First-principles data

Fe₄Ni₃(112̄0) surface in R3m, 6.2 Å film | DFT (LDA) | work function 4.10 eV
AgAl(100) surface in P4/mmm, 12.8 Å film | DFT-HSE06 | work function 4.11 eV
IrNi₂Rh(100) surface in I4̄m2, 7.2 Å film | DFT (LDA) | work function 5.52 eV
ordered Mn₂Ga₀.₅Al₂.₅(010) surface in C2/m, 7.9 Å film | WC | work function 4.33 eV
PdAgS4 in P2/c, (010) surface, 11.6 Å film | DFT-HSE06 | work function 5.53 eV
oP10-B₄Cr(001) surface, 5.7 Å film | BEEF-vdW | work function 4.90 eV
Pt8PdAl2 in C2/m, (001) surface, 17.8 Å film | DFT-r2SCAN | work function 4.97 eV
HfCrRuAl in F-43m, (110) surface, 11.0 Å film | DFT-r2SCAN | work function 4.45 eV
RhPt4 in R-3m, (0001) surface, 11.2 Å film | DFT-HSE06 | work function 5.76 eV
NbTiV(110) surface in P4/nmm, 8.9 Å film | DFT-PBEsol | work function 4.63 eV
Ag₈Pt(001) surface in I4/mmm, 4.0 Å film | HISS (remark: doubtful) | work function 4.53 eV
Br₆Cs₂Ta(110) surface in Fm3̄m, 7.5 Å film | DFT-HSE06 | work function 3.81 eV
TiWB2 in Pmc21, (010) surface, 13.4 Å film | r2SCAN+SOC | work function 4.54 eV
MgPt₂Si₂Y(112̄0) surface in P3̄m1, 6.3 Å film | DFT-PBEsol | work function 4.31 eV
AuInBi in P63mc, (10-10) surface, 7.8 Å film | r2SCAN+SOC | work function 4.09 eV
Rh₂Y₂Zn(010) surface in Immm, 11.6 Å film | r2SCAN+D3(BJ) | work function 3.44 eV
MnTe₆Ti₂, 2D form | DFT-HSE06 | work function 5.15 eV
ScSeZr, slab cut parallel to the (101) plane, about 10 Å thick (on the ordered crystal's own axes), with Ge for the outermost Sc | DFT-r2SCAN | work function 4.51 eV
In₅La₄Y(110) surface in P4/mmm, 8.1 Å film | DFT-HSE06 (remark: doubtful: the cell's symmetry or starting geometry may have kept it from a lower structure) | work function 3.41 eV
Co₅Ni₂, slab cut parallel to the (001) plane, about 11 Å thick ({210} on the underlying cubic axes) | DFT-HSE06 (remark: doubtful: the run may have ended in a false, metastable or unconverged electronic or spin state) | work function 4.13 eV
Mg₅PdRh₄(110) surface in P4/mmm, 8.8 Å film | DFT-r2SCAN | work function 4.29 eV
CuNi₂Ru(112̄0) surface in P6̄m2, 3.8 Å film | DFT-PBEsol | work function 4.61 eV
ReS₄Zr, 2D form | DFT-r2SCAN | work function 5.82 eV
AgLuSn, slab cut parallel to the (101̄0) plane, about 8 Å thick | BEEF-vdW | work function 4.70 eV